Computed values

Ag (Fm-3m), in shear on (111) along [-1-12], other stresses relaxed; r²SCAN (remark: past the first instability in r2SCAN); d(Ag–Ag) (most elongated Ag–Ag bond, shear strain γ = 14%): 3.042 Å; d(Ag–Ag) (most elongated Ag–Ag bond, shear strain γ = 17.5%): 3.095 Å; d(Ag–Ag) (most elongated Ag–Ag bond, shear strain γ = 21%): 3.151 Å; d(Ag–Ag) (most elongated Ag–Ag bond, shear strain γ = 24.5%): 3.211 Å; d(Ag–Ag) (most elongated Ag–Ag bond, shear strain γ = 28%): 3.271 Å; d(Ag–Ag) (most elongated Ag–Ag bond, shear strain γ = 31.5%): 3.333 Å